Task: estimate the GGA-PBEsol result for the ZrHfN2 (11-20) surface (P-6m2, hexagonal) (6.3 Å thick).
Answer: mean nearest-neighbour distance 2.126 Å, height difference between the highest and lowest nuclei in the film 4.697 Å and minimum nearest-neighbour distance 2.061 Å

Task: estimate the GGA-PBEsol result for the (10-10) surface of LuY (R-3m) (5.0 Å film).
Answer: mean nearest-neighbour distance 3.218 Å, height difference between the highest and lowest nuclei in the film 3.462 Å and minimum nearest-neighbour distance 3.184 Å

Task: estimate the r²SCAN result for the (110) surface of ZnO (F-43m) (6.4 Å film).
Answer: mean nearest-neighbour distance 1.904 Å, height difference between the highest and lowest nuclei in the film 4.857 Å and minimum nearest-neighbour distance 1.859 Å

Task: estimate the GGA-PBEsol result for the PbAgLi2 (110) surface (F-43m, cubic) (4.7 Å thick).
Answer: mean nearest-neighbour distance 2.738 Å, height difference between the highest and lowest nuclei in the film 2.690 Å and minimum nearest-neighbour distance 2.707 Å